Calculations on Pd2PtB [C2221] with r2SCAN yield a shear modulus of elasticity of 46 GPa and an E of 127 GPa.
Calculations on GaGeH3CO3 [P-31c] with r2SCAN+D4 yield a density ρ of 3.21 g cm⁻³ and a formation energy with respect to competing phases of 39 meV per atom.
With r2SCAN, we obtain for the (010) surface of BaNiAs2 [Cmcm] (spin-unpolarized) a γ_surf of 0.57 J/m2.
With r2SCAN, we obtain for face-centered cubic thulium a density ρ of 9.32 g cm⁻³ and a D(E_F) of 1.49 per eV per atom. Experiment gives Tm (P63/mmc) a density of 9.32 g/cm³.
Calculations on Sr2PbSnTe4 [R-3m] with r2SCAN+rVV10 yield a bulk modulus B_0 of 40 GPa.
With HSE06, we obtain for V2WO8 [Cmcm] a calculated minimum vertical gap between the valence and conduction bands of 2.43 eV and a calculated band gap with SOC of 2.37 eV.
Calculations on the (311) surface of Al4Sb3As [P-43m] with r2SCAN+rVV10 yield a γ_surf of 0.92 J/m2.
Calculations on Lu2HfN3 [P-3m1] with r2SCAN yield a density ρ of 12.56 g cm⁻³, a formation energy with respect to competing phases of 5 meV per atom, a cohesive energy of the solid of 6.95 eV per atom and a D(E_F) of 0.16 per eV per atom.
Calculations on K2C2O4·H2O [C2/c] with r2SCAN+rVV10 yield a magnetization M of 0.00 Bohr magnetons per atom.
With PBEsol, we obtain for CaCuSb [P4/nmm] a ΔE_f of -0.65 eV per atom.
With a fit to the RPA's screening (on r2SCAN's bands), we obtain for Na2HfGeO5 [Cmc21] an inverse screening length of 1.34 Å⁻¹.
With r2SCAN, we obtain for NaNi2SnTe2 [P63/mmc] a density ρ of 6.35 g cm⁻³, a cohesive energy of the solid of 3.29 eV per atom and a D(E_F) of 0.477 per eV per atom.
With r2SCAN, we obtain for the (010) surface of Ta2Mo16H3Te24 [P-1] an electron work function of 5.01 eV.
With r2SCAN, we obtain for Cu3NbO4 [I-42m] a V/N of 12.3 A^3/atom.
With r2SCAN+U, scaled to measurement, we obtain for calcium metagermanate perovskite [Pnma] (ion: Mn2+, site: Ca) a Mn²⁺ luminescence energy from r2SCAN+U of 2.09 eV.
With r2SCAN, we obtain for Cs6Cu12ScTi2Mo2ReTe8Se12S4 [Pm] a bulk modulus B_0 of 19 GPa.
With r2SCAN+rVV10, we obtain for Ag2MgCl4 [Fd-3m] a shear modulus of elasticity of 7 GPa and an E of 21 GPa.
With r2SCAN, we obtain for Bi2Hf25Zr13Ge12O104 [I-4] a calculated E_gap of 1.45 eV.
With r2SCAN+rVV10, we obtain for CsMgSiTe3 [P-31m] a ΔE_f of -0.80 eV per atom.
With HSE06, we obtain for CuGa3P2S2 [Pmc21] a calculated E_gap of 2.04 eV.
With r2SCAN, we obtain for CsSc2Zr14Ga4Si10Sb2 [Cmmm] a V/N of 19.8 A^3/atom.
With HSE06, we obtain for layered LiCrO2 [R-3m] a ΔE_f of -2.34 eV per atom.
Calculations on the (100) surface of Nb4PtZn2 [Cmmm] with r2SCAN yield an electron work function of 4.58 eV.
With r2SCAN, we obtain for Cd7ZnSe8S8 [R3] a density ρ of 5.34 g cm⁻³, a formation energy with respect to competing phases of 96 meV per atom and a cohesive energy of the solid of 2.65 eV per atom.
With r2SCAN, we obtain for MnFe5Ge3 [P-31m] a shear modulus of elasticity of 30 GPa and an E of 83 GPa.
With r2SCAN, we obtain for the (110) surface of NbMoO4 [P-1] an ionization energy of 4.43 eV.
Calculations on ScCoC2 [P4/nmm] with r2SCAN yield a V/N of 10.0 A^3/atom.
With r2SCAN, we obtain for Ba3Y2Zr2Si16N28 [P3m1] a density ρ of 4.43 g cm⁻³, a formation energy with respect to competing phases of 42 meV per atom and a cohesive energy of the solid of 6.01 eV per atom.
With r2SCAN+rVV10, we obtain for La5RhTe4 [P-42m] a shear modulus of elasticity of 24 GPa and an E of 64 GPa.
With r2SCAN, we obtain for the (103) surface of NaLi5Ni6Sn6 [P21/m] (spin-unpolarized) a γ_surf of 0.80 J/m2.
With r2SCAN, we obtain for the (10-1) surface of NaLi3Rh2O6 [C2/m] an electron work function of 4.33 eV.
With r2SCAN+rVV10, we obtain for WMo2Te6 [P21/m] a V/N of 26.2 A^3/atom.